HSEsol run on Au finished: density of states N(E) averaged over approximately E_F ± 0.2 eV = 0.233 states/eV per atom, average band velocity magnitude at E_F = 16.46 10⁵ m/s